Calculated properties

PBEsol on HSE06 geometries predicts that the complex formed by substitutional Mo on the In site and substitutional Si on the In site in c-indium oxide (charge +2, spin 1, on the In site with 6 O at a mean 2.19 Å and the In site with 6 O at a mean 2.19 Å, about C1 symmetry, nucleus: In with 6 O at 2.12 to 2.33 Å, 3.4 Å from the atom with the most spin) has a quadrupole coupling eQVzz/h of ¹¹⁵In of -106 MHz and a net spin on the atom (in its Voronoi cell) of 0.002 electrons.